Relaxed structures from a DFT study of SiF4 adsorbed on hydroxylated monoclinic HfO2(001), with 7.6 bridging OH per nm²

They can include metastable forms and reference structures, such as a clean host or a free molecule. Learned potentials proposed many of the starting structures, and made any amorphous part.

A slab (F4H16Hf32O72Si), relaxed in r2SCAN+rVV10 with the first 36 atoms held:
125
Lattice="10.179 0 0 0 10.3684 0 0 0 28" pbc="T T F"
H 3.292 1.962 5
H 8.381 1.962 5.001
H 3.289 7.146 5
H 8.379 7.145 5
O 3.831 1.323 5.473
O 8.92 1.323 5.473
O 3.829 6.508 5.472
O 8.919 6.507 5.472
H 0.565 0.193 5.641
H 5.654 0.192 5.641
H 0.564 5.377 5.64
H 5.653 5.374 5.643
O 4.339 3.885 5.775
O 9.429 3.885 5.775
O 4.34 9.069 5.774
O 9.429 9.069 5.774
O 1.188 0.791 6.1
O 6.277 0.791 6.099
O 1.187 5.975 6.099
O 6.276 5.973 6.1
Hf 2.993 4.966 6.691
Hf 8.083 4.966 6.691
Hf 2.994 10.15 6.691
Hf 8.083 10.15 6.691
Hf 5.069 2.405 6.925
Hf 10.159 2.406 6.925
Hf 5.069 7.59 6.924
Hf 10.158 7.59 6.924
O 1.733 3.438 7.218
O 6.823 3.437 7.218
O 1.733 8.621 7.218
O 6.823 8.621 7.218
O 3.591 1.225 8.029
O 8.681 1.225 8.029
O 3.591 6.409 8.028
O 8.681 6.409 8.028
O 4.03 3.887 8.32
O 9.126 3.887 8.313
O 4.033 9.069 8.309
O 9.124 9.069 8.31
O 0.819 1.639 8.826
O 5.907 1.644 8.828
O 0.821 6.819 8.83
O 5.902 6.827 8.836
Hf 2.457 2.775 9.207
Hf 7.553 2.773 9.202
Hf 2.463 7.955 9.202
Hf 7.552 7.954 9.2
Hf 4.701 0.219 9.648
Hf 9.787 0.219 9.649
Hf 4.698 5.403 9.661
Hf 9.795 5.401 9.659
O 6.387 4.261 9.941
O 1.29 9.432 9.949
O 6.388 9.443 9.938
O 1.296 4.253 9.969
O 3.13 1.33 10.594
O 8.222 1.329 10.593
O 3.124 6.516 10.617
O 8.224 6.512 10.599
O 3.616 3.849 10.9
O 8.716 3.841 10.879
O 3.621 9.028 10.868
O 8.709 9.025 10.876
O 0.377 0.923 11.505
O 5.455 0.91 11.515
O 0.376 6.103 11.531
O 5.452 6.09 11.53
Hf 7.144 4.941 11.819
Hf 2.06 4.954 11.849
Hf 2.059 10.144 11.807
Hf 7.14 10.13 11.814
Hf 4.291 2.395 12.275
Hf 9.388 2.394 12.271
Hf 4.287 7.586 12.273
Hf 9.354 7.571 12.269
O 0.868 3.524 12.649
O 5.953 3.503 12.606
O 0.833 8.719 12.642
O 5.935 8.703 12.616
O 2.71 1.281 13.166
O 7.812 1.272 13.157
O 2.7 6.471 13.233
O 7.785 6.455 13.168
O 8.264 3.935 13.443
O 3.158 9.137 13.417
O 8.248 9.119 13.44
O 3.203 3.944 13.505
O 5.023 1.723 14.223
O 10.129 1.69 14.218
O 5 6.94 14.233
O 10.079 6.924 14.245
Hf 6.783 2.737 14.517
Hf 1.631 7.979 14.493
Hf 1.669 2.765 14.555
Hf 6.76 7.96 14.561
Hf 3.756 0.216 14.775
Hf 8.837 0.204 14.787
Hf 3.806 5.42 14.829
Hf 8.796 5.406 14.806
O 0.342 4.247 15.325
O 5.538 4.315 15.266
O 5.583 9.605 15.324
O 0.468 9.571 15.36
O 2.451 1.331 15.728
O 7.518 1.307 15.712
O 7.492 6.521 15.72
O 2.245 6.431 15.767
H 1.104 10.182 15.781
H 6.197 10.191 15.808
O 2.94 8.971 15.873
O 7.898 3.878 16.014
H 6.052 4.757 15.966
O 8.007 9.05 15.999
O 2.763 3.955 16.097
H 0.699 4.6 16.16
H 8.416 3.258 16.533
H 8.482 8.416 16.541
H 3.255 3.356 16.669
H 2.96 8.718 16.805
F 4.198 5.987 16.908
Si 2.489 6.015 17.418
F 0.883 5.66 17.559
F 2.546 7.46 18.115
F 2.899 5 18.584

A slab (F4H16Hf32O72Si), relaxed in r2SCAN+rVV10 with the first 36 atoms held:
125
Lattice="10.179 0 0 0 10.3684 0 0 0 28" pbc="T T F"
H 3.292 1.962 5
H 8.381 1.962 5.001
H 3.289 7.146 5
H 8.379 7.145 5
O 3.831 1.323 5.473
O 8.92 1.323 5.473
O 3.829 6.508 5.472
O 8.919 6.507 5.472
H 0.565 0.193 5.641
H 5.654 0.192 5.641
H 0.564 5.377 5.64
H 5.653 5.374 5.643
O 4.339 3.885 5.775
O 9.429 3.885 5.775
O 4.34 9.069 5.774
O 9.429 9.069 5.774
O 1.188 0.791 6.1
O 6.277 0.791 6.099
O 1.187 5.975 6.099
O 6.276 5.973 6.1
Hf 2.993 4.966 6.691
Hf 8.083 4.966 6.691
Hf 2.994 10.15 6.691
Hf 8.083 10.15 6.691
Hf 5.069 2.405 6.925
Hf 10.159 2.406 6.925
Hf 5.069 7.59 6.924
Hf 10.158 7.59 6.924
O 1.733 3.438 7.218
O 6.823 3.437 7.218
O 1.733 8.621 7.218
O 6.823 8.621 7.218
O 3.591 1.225 8.029
O 8.681 1.225 8.029
O 3.591 6.409 8.028
O 8.681 6.409 8.028
O 4.038 3.888 8.31
O 9.122 3.889 8.314
O 4.035 9.071 8.308
O 9.123 9.069 8.31
O 0.813 1.649 8.836
O 5.904 1.644 8.833
O 0.809 6.833 8.841
O 5.906 6.827 8.836
Hf 2.465 2.774 9.201
Hf 7.549 2.777 9.204
Hf 2.464 7.954 9.197
Hf 7.555 7.954 9.205
Hf 9.791 0.215 9.649
Hf 4.696 0.218 9.651
Hf 4.708 5.398 9.658
Hf 9.787 5.401 9.661
O 1.305 4.273 9.93
O 1.303 9.447 9.933
O 6.386 9.44 9.942
O 6.393 4.264 9.957
O 3.131 1.327 10.594
O 8.216 1.327 10.591
O 3.133 6.511 10.599
O 8.21 6.512 10.623
O 3.628 3.839 10.868
O 8.71 3.844 10.879
O 3.621 9.02 10.871
O 8.71 9.019 10.874
O 0.353 0.887 11.527
O 5.457 0.902 11.521
O 0.351 6.072 11.544
O 5.454 6.086 11.544
Hf 2.057 4.941 11.815
Hf 7.157 4.956 11.846
Hf 2.047 10.123 11.813
Hf 7.153 10.142 11.799
Hf 4.293 2.397 12.265
Hf 9.385 2.404 12.262
Hf 4.261 7.571 12.264
Hf 9.372 7.574 12.29
O 0.89 3.468 12.572
O 5.978 3.491 12.615
O 0.852 8.682 12.608
O 5.938 8.698 12.622
O 2.714 1.27 13.155
O 7.805 1.284 13.158
O 2.698 6.457 13.169
O 7.778 6.465 13.256
O 3.184 3.941 13.424
O 3.16 9.119 13.431
O 8.254 9.136 13.432
O 8.309 3.956 13.457
O 4.993 1.749 14.245
O 10.088 1.759 14.242
O 4.988 6.939 14.258
O 10.073 6.96 14.257
Hf 1.697 2.733 14.51
Hf 6.771 2.735 14.521
Hf 6.697 8.009 14.491
Hf 1.671 7.95 14.561
Hf 3.732 0.209 14.783
Hf 8.847 0.218 14.766
Hf 3.717 5.396 14.797
Hf 8.911 5.385 14.846
O 0.552 4.403 15.183
O 5.521 4.349 15.312
O 0.501 9.611 15.299
O 5.569 9.63 15.297
H 6.212 10.329 15.594
O 7.413 1.203 15.687
O 2.394 1.29 15.712
H 6.138 4.974 15.731
O 2.397 6.495 15.719
H 1.08 4.925 15.818
O 7.334 6.441 15.793
H 1.11 10.212 15.776
O 8.015 3.775 15.903
O 8.025 8.969 15.909
O 2.889 3.839 15.981
O 2.936 9.033 15.984
H 3.4 3.227 16.515
H 3.418 8.425 16.55
H 7.741 9.17 16.808
H 7.953 3.695 16.86
F 9.284 5.925 16.909
Si 7.681 6.617 17.433
F 6.262 7.401 17.679
F 7.348 5.277 18.228
F 8.527 7.664 18.282

A slab (F4H16Hf32O72Si), relaxed in r2SCAN+rVV10 with the first 36 atoms held:
125
Lattice="10.179 0 0 0 10.3684 0 0 0 28" pbc="T T F"
H 3.292 1.962 5
H 8.381 1.962 5.001
H 3.289 7.146 5
H 8.379 7.145 5
O 3.831 1.323 5.473
O 8.92 1.323 5.473
O 3.829 6.508 5.472
O 8.919 6.507 5.472
H 0.565 0.193 5.641
H 5.654 0.192 5.641
H 0.564 5.377 5.64
H 5.653 5.374 5.643
O 4.339 3.885 5.775
O 9.429 3.885 5.775
O 4.34 9.069 5.774
O 9.429 9.069 5.774
O 1.188 0.791 6.1
O 6.277 0.791 6.099
O 1.187 5.975 6.099
O 6.276 5.973 6.1
Hf 2.993 4.966 6.691
Hf 8.083 4.966 6.691
Hf 2.994 10.15 6.691
Hf 8.083 10.15 6.691
Hf 5.069 2.405 6.925
Hf 10.159 2.406 6.925
Hf 5.069 7.59 6.924
Hf 10.158 7.59 6.924
O 1.733 3.438 7.218
O 6.823 3.437 7.218
O 1.733 8.621 7.218
O 6.823 8.621 7.218
O 3.591 1.225 8.029
O 8.681 1.225 8.029
O 3.591 6.409 8.028
O 8.681 6.409 8.028
O 4.031 3.885 8.324
O 9.123 3.887 8.316
O 4.034 9.07 8.31
O 9.124 9.069 8.309
O 0.816 1.644 8.832
O 5.912 1.635 8.819
O 0.816 6.826 8.833
O 5.908 6.816 8.832
Hf 2.459 2.774 9.212
Hf 7.551 2.77 9.201
Hf 2.461 7.957 9.2
Hf 7.552 7.953 9.201
Hf 4.698 0.225 9.649
Hf 9.79 0.215 9.651
Hf 4.698 5.404 9.662
Hf 9.795 5.4 9.658
O 1.297 9.439 9.949
O 6.377 9.435 9.949
O 6.37 4.235 9.97
O 1.308 4.263 9.958
O 3.131 1.331 10.597
O 8.223 1.329 10.594
O 3.131 6.519 10.601
O 8.226 6.511 10.592
O 8.708 3.845 10.882
O 3.626 3.853 10.918
O 3.622 9.036 10.874
O 8.705 9.027 10.868
O 0.365 0.905 11.52
O 5.471 0.938 11.503
O 0.373 6.086 11.534
O 5.457 6.101 11.53
Hf 7.133 4.93 11.835
Hf 2.065 4.95 11.848
Hf 7.14 10.132 11.812
Hf 2.06 10.15 11.819
Hf 4.312 2.403 12.298
Hf 9.38 2.397 12.26
Hf 4.279 7.596 12.258
Hf 9.366 7.569 12.257
O 0.886 3.487 12.606
O 0.834 8.717 12.631
O 5.94 8.703 12.629
O 5.951 3.534 12.704
O 2.721 1.306 13.169
O 7.812 1.276 13.169
O 7.799 6.443 13.152
O 2.696 6.508 13.174
O 8.254 9.112 13.419
O 3.157 9.163 13.434
O 8.288 3.908 13.458
O 3.174 3.982 13.544
O 5.038 1.671 14.201
O 10.115 1.731 14.223
O 10.044 6.938 14.245
O 4.976 6.953 14.243
Hf 1.677 2.721 14.523
Hf 6.77 7.911 14.525
Hf 1.612 7.979 14.527
Hf 6.797 2.644 14.601
Hf 3.771 0.19 14.822
Hf 8.888 0.156 14.761
Hf 8.842 5.342 14.787
Hf 3.689 5.534 14.846
O 0.56 4.386 15.323
O 5.55 4.396 15.407
O 5.593 9.544 15.363
O 0.527 9.624 15.363
H 1.145 5.163 15.567
H 6.225 5.158 15.555
O 7.334 6.307 15.639
O 7.507 1.131 15.702
O 2.365 1.259 15.701
O 2.16 6.418 15.683
H 6.239 10.202 15.712
H 1.166 10.276 15.737
O 8.069 3.745 15.939
O 2.967 8.934 15.932
O 8.124 8.857 15.873
O 3.197 3.812 16.147
H 3.311 8.425 16.668
F 5.295 2.434 16.754
H 7.718 3.883 16.832
H 8.08 8.723 16.822
H 2.591 3.993 16.88
F 4.429 5.695 16.988
Si 4.872 4.001 17.106
F 6.286 4.363 17.833
F 4.022 3.732 18.445
